Computed values

Calculations on (Sc_Al, V_N) defect pair at the 180° domain wall parallel to (10-10) in hexagonal wurtzite AlN (the zigzag inversion boundary IDB*, charge +1, defect at (0.333, 0.667, 0) and (0.667, 0.333, 0) of the non-polar parent's cell, one defect per 93 Å² of wall) with LDA on r2SCAN+rVV10 geometries (remark: not checked against measurements; uncorrected for its images' field, which can attract the wall) yield a binding energy to the wall (positive if they attract) of 0.246 eV and a size of its energy difference between the two domains of 0.000 eV.

Calculations on the reaction As-Se + H2O → As-OH + H-Se of one molecule with one As-Se bond in As2Se3 in non-crystalline form (at one 2.4 Å bond picked as typical, with the attacked As bonded to 3 Se, and the leaving Se to 1 Se and 1 As at an angle of 97° to the bond) with rev-vdW-DF2 on r2SCAN+rVV10 geometries (remark: the same calculation in r2SCAN+rVV10 missed its lab check on reaction energies; a learned potential made the glass) yield a reaction energy (from the free gas and the empty glass, negative if favourable) of 0.69 eV.

With ωB97X-D3(BJ), we obtain for gaseous AsO2(OH) (name: hydroxodioxoarsenic) a zero-point energy of 0.563 eV, a lowest harmonic wavenumber of 267 cm-1 and a highest harmonic wavenumber of 3812 cm-1.

With LAK on r2SCAN geometries, we obtain for an O atom (bonded to 3 Ga; 3.64 Å from the defect) at interstitial H (charge +1; as a hydroxyl; nearest metals Ga at 2.3 Å, Ga at 2.4 Å, Ga at 2.5 Å, In at 3.1 Å and In at 3.2 Å) in amorphous In-Ga mixed oxide with a molar In-to-Ga ratio of 1:5 (remark: such values missed their lab check; a learned potential made the glass) a quadrupole coupling C_Q of ¹⁷O of 5.38 MHz.

Calculations on O vacancy in amorphous In–Ga–Zn–O with a cation ratio In:Ga:Zn of 4:2:3 (168-atom sample no. 5, Fermi level at the conduction band minimum, against ½O2) with HSE06 (relaxed in HSE06) (remark: a learned potential made the glass; not checked against measurements) yield a lowest formation energy plus long-range migration barrier (charge +2) of 3.55 eV.

With r2SCAN+rVV10, we obtain for the reaction MoO2Cl2 → MoO2Cl* + Cl* at a full inhibitor layer of ethanol (bound by EtOH → C2H5O* + ½ H2; 4.7 per nm²), less one molecule per cell, on Cu(111) (clean surface) (1.48 nm² cell) (remark: the inhibitors move aside, over an unknown barrier) a reacting Mo-Cl distance at the transition state of 3.30 Å, a reacting Cl-Cu distance at the transition state of 2.24 Å and a reacting Mo-Cu distance at the transition state of 2.51 Å.

Calculations on Co on Ga's site in beta-Ga2O3 (C2/m) (charge +1, spin 1/2, on the Ga site with 6 O at a mean 2.00 Å, about Cs symmetry, nucleus: O with 1 Co at 1.87 Å and 2 Ga at 1.87 to 1.99 Å, 1.87 Å from the atom with the most spin, mean of 2 alike) with r2SCAN on HSE06 geometries (remark: in a test radical the isotropic part was over 25% off the all-electron value) yield an isotropic ¹⁷O hyperfine coupling a of -5.09 MHz and an axial ¹⁷O hyperfine coupling b (A∥ = a + 2b) of 7.05 MHz.

Calculations on the gas-phase dissociation MoF5(NH2) → MoF5 + NH2 with PBE0-D3(BJ)//ωB97X-D3(BJ) (remark: not checked against measurements) yield a bond dissociation energy at 0 K of 2.11 eV.

Calculations on the reaction O-H* + Mo(C6H6)2 → O-Mo(C6H6)(C6H6·H)* on hydroxylated m-ZrO2(-111) slab carrying 4.5 bridging OH per nm² (1.33 nm² cell) with optB88-vdW//r2SCAN+rVV10 (remark: not checked against measurements; a structure isn't fully relaxed) yield a reaction energy (from the separated reactants to the adsorbed products) of -0.28 eV.

Calculations on a freestanding (110) thin film (t = 0.67 nm) of molybdenum (Mo) (Im-3m, cubic) (3 atomic layers, 300 K, current along [1-1-1]) with r2SCAN (remark: not checked against measurements) yield a ballistic conductance per width (Fermi level shifted by -0.2 eV) of 14.3 G₀/nm, a ballistic conductance per width (Fermi level shifted by -0.1 eV) of 13.5 G₀/nm, a ballistic conductance per width (Fermi level shifted by +0.1 eV) of 13.9 G₀/nm and a ballistic conductance per width (Fermi level shifted by +0.2 eV) of 14.2 G₀/nm.

Calculations on the reaction Zr* + 4 F* + 2 CH3OH(g) → Zr vacancy + ZrF2(OCH3)2(g) + 2 HF(g) at a top Zr atom (originally bonded to 6 F) on ZrF4(-111) in the β phase (1.80 nm² cell) with rev-vdW-DF2//r2SCAN+rVV10 (remark: r2SCAN+rVV10 missed its lab check on which materials etch) yield an overall reaction energy per atom removed of 2.79 eV.

Calculations on gaseous SiMe(OEt)2 (name: diethoxo(methyl)silicon) with ωB97X-D3(BJ) yield a Hirshfeld charge on the Si atom of 0.35 e, a Hirshfeld charge on the methyl ligand of -0.06 e, a Hirshfeld charge on each ethoxo ligand of -0.15 e, a Hirshfeld spin population on the Si atom of 0.70, a Hirshfeld spin population on the methyl ligand of 0.10 and a Hirshfeld spin population on each ethoxo ligand of 0.1.